DFT results

Compound, Symmetry, Theory, Interband ε2 (3 eV), Interband ε2 (5 eV)
AcCu₂Al, R3̄m, r²SCAN, 9.4, 4.6